Simulation summary

cubic Se (elemental selenium) [Pm-3m, No. 221], (111) facet, 16.1 Å film | HSE06 hybrid DFT | calculated bandgap: 0.00 eV; vs experimental value: bulk Se (P3121): band gap 1.74 eV
tetragonal La₂IrAu₃Al₄ [P-4m2, No. 115], neutral Ir_Al (site 1 of 3), 30-atom cell, from the pure elements | GGA-PBEsol | formation enthalpy: 1.82 eV
tetragonal Sc₂Ti₂Sn₂N(001) surface [I4/mmm, No. 139], 14.7 Å film | r2SCAN meta-GGA | workfunction: 3.53 eV
Al2AsSb [Pmc21] | HSE06 hybrid DFT | cell volume per atom: 26.0 Å3/atom
Fe₂CoPdNi₂, slab cut parallel to the (100) plane, about 11 Å thick (on the ordered crystal's own axes), with Au for the outermost Ni | GGA-PBEsol | density of states N(E) averaged over approximately EF ± 0.2 eV: 0.883 states/eV per atom | DOS spin polarization near EF: -60.08 % | maximum atom-resolved spin moment: 2.991 Bohr magnetons
Rb2CaZn2S4 [C2/m], Al substituting for Zn, 1 in 8 | r2SCAN meta-GGA | calculated largest energy gap near the Fermi level: 2.912 eV | calculated gap between the highest occupied and lowest unoccupied levels: 0.000 eV
monoclinic BaSrS₁₂ [C2, No. 5] | HSE06 hybrid DFT | ΔE_mix vs. C2/c BaS₆ and C2/c SrS₆: 0.296 meV atom⁻¹
orthorhombic Sn₂STe(010) surface [Pmc2₁, No. 26], 4.6 Å film | GGA-PBEsol (remark: doubtful: the cells may differ in a second way, such as a distortion that only some of them made, so their differences needn't come from the stated change) | calculated minimum vertical band gap: 1.256 eV
monoclinic FePt₂Ni₆(001) surface [C2/m, No. 12], 14.4 Å film | r2SCAN+rVV10 | workfunction: 4.94 eV
cubic RhPtNiGa(110) surface [F-43m, No. 216], 6.3 Å film | HSE06 hybrid DFT | calculated bandgap: 0.00 eV
AgGaTeSe [I212121] | DFT-LDA | ΔE_mix vs. P-4m2 AgGaTe₂ and P-4m2 AgGaSe₂: 7.047 meV atom⁻¹
In3Al5P6As2 [Pm], Hg substituting for In (site 2 of 3), 1 in 6 | GAM | substitutional energy: 1.80 eV
hexagonal BaNiO₃ (barium nickel trioxide) [P6₃mc, No. 186] | HSE06 hybrid DFT | calculated largest energy gap near the Fermi level: 3.155 eV | calculated gap between the highest occupied and lowest unoccupied levels: 3.155 eV
Ba2Y2Bi2S [I4/mmm], (100) surface, 7.7 Å film | rev-vdW-DF2 (remark: doubtful: it includes the strain energy of another functional's geometry) | surface energy σ: 0.67 J m⁻²
orthorhombic YCo₂Ge₂ [Cmme, No. 67], Pd_Co (5-fold site), 1 in 12 | HSE06 hybrid DFT | substitutional energy: -1.40 eV
monoclinic CsAlSe₂(001) surface [C2/c, No. 15], 5.5 Å film | WC (remark: doubtful: it includes the strain energy of another functional's geometry) | surface energy σ: 0.41 J m⁻²
tetragonal CaRh₂GeP(100) surface [I4mm, No. 107], 6.0 Å film | MS0 (remark: doubtful: it includes the strain energy of another functional's geometry) | surface energy σ: 1.43 J m⁻²
orthorhombic ZrTiSi₂ [Pmn2₁, No. 31] | GGA-PBEsol | density of states N(E) averaged over approximately EF ± 0.2 eV: 0.295 states/eV per atom
hexagonal Zr₃InN₂ [P6₃/mmc, No. 194], neutral V_N, 36-atom cell, from the pure elements | GGA-PBEsol | formation enthalpy: 3.77 eV
monoclinic YSbS₃(010) surface [P2₁/m, No. 11], 12.2 Å film | HISS | VBM depth below vacuum: 5.65 eV
rhombohedral FrNa₂Cu₃P₂ [R-3m, No. 166], Rb_Fr, 1 in 4 | DSH | calculated largest energy gap near the Fermi level: 1.730 eV | calculated gap between the highest occupied and lowest unoccupied levels: 1.730 eV
rhombohedral CrNbCN(11-20) surface [R3m, No. 160], 6.1 Å film | HSE12s (remark: doubtful: the run may have ended in a false, metastable or unconverged electronic or spin state) | density of states N(E) averaged over approximately EF ± 0.2 eV: 0.215 states/eV per atom | DOS spin polarization near EF: 0.85 % | maximum atom-resolved spin moment: 2.427 Bohr magnetons
Mg3Cd4S6Se [Cm], As substituting for S (site 2 of 6), 1 in 12 | GGA-PBEsol (remark: doubtful: it relaxed to a cell whose proportions differ from the given one's by over 8%) | substitutional energy: 3.19 eV
MgNbCo2 [Fm-3m], (110) surface, 8.4 Å film | DFT-LDA | calculated bandgap: 0.00 eV
tetragonal Ti₅AuIn₄(101) surface [P4/mmm, No. 123], 11.7 Å film | HSE06 hybrid DFT | calculated bandgap: 0.00 eV
tetragonal Pb₄SnTe₅ [I4/mmm, No. 139] | HSE06 hybrid DFT | calculated bandgap: 0.89 eV; vs experimental value: Pb0.8Sn0.2Te (alloy, Fm-3m): band gap 0.21 eV (300 K, p-type, near-surface region, from extrapolation of capacitance curve, electrolyte capacitance-voltage)
tetragonal PdCuIn₄ [I422, No. 97] | GGA-PBEsol | density of states N(E) averaged over approximately EF ± 0.4 eV: 0.380 states/eV per atom
rhombohedral Ga₂Al₅P₇ [R3m, No. 160], Se_P (site 5 of 7), 1 in 21 | DFT-LDA | calculated largest energy gap near the Fermi level: 1.171 eV | calculated gap between the highest occupied and lowest unoccupied levels: 0.000 eV
orthorhombic WMo₃Se₄Te₄ [Pmm2, No. 25], Ta_Mo (site 3 of 3), 1 in 6 | AK13 | calculated largest energy gap near the Fermi level: 0.519 eV | calculated gap between the highest occupied and lowest unoccupied levels: 0.094 eV
orthorhombic Y₄BiTe₃ [Cmmm, No. 65] | DFT-LDA | cell volume per atom: 27.9 Å3/atom
monoclinic Cu₄AlGa₂BS₈ [C2, No. 5] | HSE06 hybrid DFT | calculated bandgap: 2.77 eV
In2Ga2Al3N7 [Cm], Ge substituting for Al (site 3 of 3), 1 in 6 | GGA-PBEsol | substitutional energy: 3.43 eV